A surface Al atom (bonded to 5 O, and to N of the adsorbate; 1.8 Å below the adsorbate-free surface's top heavy atom) beside intact adsorbed Mo(NMe2)4 on amorphous Al2O3 with 7.2 OH per nm² (coverage 0.90 per nm²) was studied in HSE06 ΔSCF on r2SCAN+rVV10 geometries (remark: its lab check passed, but had no case like this; one small patch, and a learned potential made the glass; the surface is metastable, as it has a lower form; its calibration, in a metal, may not carry over; at best metastable, as a reacted form is lower), where its core-level Al 2p3/2 binding energy (from the vacuum level of the adsorbate-free surface, calibrated to one measured line) equals 79.44 eV.